DFT results

YMn2H6 [F-43m] | r2SCAN | crystallographic density Dx 4.63 g/cc | energy above the lowest-energy combination of other phases -36 meV/atom | cohesive energy (E_coh) 3.11 eV atom⁻¹